Ag2SiSrTe4 (I-42m, No. 121) | HSE06 | cell volume per atom: 31.2 Å³/atom
CoGeH2Y (P63/mmc, No. 194) | r2SCAN | cell volume per atom: 11.6 Å³/atom
Na2O8TeTi2 (C2/m, No. 12) | r2SCAN+rVV10 | cell volume per atom: 12.7 Å³/atom
CdTe2 (Pa-3, No. 205) | r2SCAN | cell volume per atom: 31.4 Å³/atom
AlCl2I2Na (P3121, No. 152) | PBE | cell volume per atom: 41.7 Å³/atom
BaCaNaNbO5 (P4/nmm, No. 129) | r2SCAN | cell volume per atom: 14.4 Å³/atom
LiMgNi5Sb2 (P3m1, No. 156) | r2SCAN | cell volume per atom: 13.3 Å³/atom
CuRbTe3Th (Cmcm, No. 63) | r2SCAN+rVV10 | cell volume per atom: 34.0 Å³/atom
CCe2N2O2 (P-3m1, No. 164) | r2SCAN | cell volume per atom: 16.0 Å³/atom
CaMg3O5V (R3m, No. 160) | r2SCAN | cell volume per atom: 10.2 Å³/atom
FeNa5S4 (I-42m, No. 121) | r2SCAN | cell volume per atom: 23.2 Å³/atom
KNb3O10Ra2 (Cmc21, No. 36) | HSE06 | cell volume per atom: 15.8 Å³/atom